DFT results

formula  space group  case  method  remark  result
carbon dioxide-III  Cmce, #64  pressure: 4 GPa  PBEsol+D3(BJ)  -  electron effective mass 1.35 mₑ
rhombohedral gallium thallium fluoride (GaTlF₆)  R3̄, #148  -  HSE06+BSE  -  binding energy Eb of the lowest-energy direct exciton 1.228 eV; lowest bright exciton energy 3.918 eV; index of refraction n at a wavelength of 589 nm accounting for electron-hole attraction 1.679
DyTi2InGa3  Fmm2  +3.6% shear strain between [001] and [010]  DFT (PBEsol)  doubtful: the cells may be in different spin or electronic states, so their differences needn't come from the stated change  elastic strain energy 1.063 meV per atom
orthorhombic LiVNO  Pmmn, #59  -  DFT (PBEsol)  -  mean atomic volume 8 Å^3/atom
rhombohedral Bi₂PS  R3̄m, #166  -  N12  -  ⟨vF⟩ 8.765 10⁵ m/s
monoclinic Al₃B₅N₆Sb₂  Pm, #6  -  r2SCAN+rVV10  -  mean atomic volume 13 Å^3/atom
monoclinic Ag-Al compound Ag₅Al₂  C2/c, #15  -  PET-OMAD-S (machine-learned potential)  -  G_Hill 35.89 GPa; VRH Young's modulus 97.04 GPa; Hill-averaged Poisson ratio 0.352; polycrystalline longitudinal sound velocity 4.248 km s⁻¹; polycrystalline transverse sound velocity 2.030 km s⁻¹; Debye temperature from elastic constants 268.8 K
SnTeS4  P-1  P-1 order with 50% unlike pairs  rev-vdW-DF2  -  mean atomic volume 24 Å^3/atom
rhombohedral LaSiO  R3̄m, #166  -  PBE0-1/3  -  absorption edge at α = 10 μm⁻¹ 2.737 eV; optical reflectance for 589 nm light 26.42 %; real part of the complex refractive index at 589 nm 3.115; absorption index k at 589 nm 0.001; real part of the complex refractive index at 193 nm 1.906; absorption index k at 193 nm 1.684
trigonal Hf₄SnSe₅Te₅  P3m1, #156  -  r2SCAN+rVV10  -  calculated density 7.277 g/cm³; mean nearest-neighbour distance 2.766 Å; unit cell dimension a 3.877 Å; cell parameter along the c axis 32.70 Å; avg. NN distance at the Sn site (6 neighbors) 2.816 Å
monoclinic Sc₄AsTeSeS  P2/m, #10  -  HSE06 hybrid DFT  -  calculated E_gap 0.0 eV
LaSb  Pm-3m  on the lattice of LaAs  DFT-LDA  -  average DOS within approximately ±0.2 eV of the Fermi level 0.927 states/eV per atom; ⟨vF⟩ 3.750 10⁵ m/s
orthorhombic Y-Sc-Rh-Pd compound Y₅ScRh₃Pd₃  Imm2, #44  -  DFT (PBEsol)  -  mean atomic volume 20 Å^3/atom
L12 UIr₃  -  -  TM  -  average DOS within approximately ±0.2 eV of the Fermi level 0.947 states/eV per atom; ⟨vF⟩ 2.617 10⁵ m/s
orthorhombic PbHg₃STe₃  Pmm2, #25  -  MVS  -  calculated Eg^dir 1.826 eV
Ta4SiC2P  P-6m2  -  DFT (PBEsol)  -  mean atomic volume 13 Å^3/atom